DFT results

NaInTe2 (#140), neutral missing Te atom, Te-rich
functional: r2SCAN+rVV10
formation energy: 1.97 eV

TaPtTe5 (#63)
functional: r2SCAN+rVV10
density: 8.52 g/cm³
energy above competing phases: -9 meV/atom
cohesive energy: 4.24 eV/atom
states at Fermi level: 0.20 per eV per atom

Cd2OS (#122), missing Cd atom
functional: a hydrogen-like model (on r2SCAN's band mass)
remark: a hydrogen-like estimate
defect's deepest level by HSE06, from the nearer band edge: 0.24 eV

Ca12AgV7O32 (P1)
functional: r²SCAN
computed band gap: 1.20 eV

BaSrZrSnO6 (#216)
functional: r2SCAN+rVV10
bulk modulus: 169 GPa

zinc-blende MgSe, start: r²SCAN
functional: GW (G₀W₀@r2SCAN)
computed band gap: 4.63 eV
observed: band gap = 4.05 eV (zinc blende, 300 K)

PtGeS (#29)
functional: derived from a search for surface states (r2SCAN)
share of the crystal's semilocal gap that the face keeps: 64 %

TcSi15C16 (#217)
functional: r²SCAN
remark: the magnetic order is undecided
largest atomic moment: 0.56 μB
magnetisation: 0.04 T
lead of parallel spins over the best other order: 0.0 meV per magnetic atom

Pd4AuB (#15)
functional: r²SCAN
net magnetic moment: 0.00 μB/atom

Cu2MgP2S6 (R3)
functional: r²SCAN
net magnetic moment: 0.00 μB/atom

LiCuO (110) (#139)
functional: the study of adsorption in HSE06+D4 (starting from r2SCAN's structures)
adsorption energy of CO by HSE06+D4: -0.06 eV

La27CrIr17 (P1), (012) surface
functional: r²SCAN
surface energy: 0.90 J/m2